Computed values

| compound | symmetry | method | GH [GPa] | E_Hill [GPa] | maximum phonon frequency at Γ (simulation cell) [cm⁻¹] | ΔE_mix vs. Immm Rh5NiAl6 and Immm Co5NiAl6 [meV per atom] | ν_VRH | polycrystalline longitudinal elastic wave velocity vl [km/s] |
|---|---|---|---|---|---|---|---|---|
| Co2Rh3NiAl6 | Immm | PET-OMat-S (machine-learned potential) | 55.90 | 151.7 | 357.3 | 18.83 | 0.357 | 5.978 |